EtOH adsorbed on α-cristobalite SiO2(101) with 2.4 OSiMe3 and 2.4 OH per nm², coverage 0.61 per nm², intact by r2SCAN+rVV10 (remark: one of several forms of this termination) → minimum H-bond length, surface O-H···O (H···acceptor distance) 1.70 Å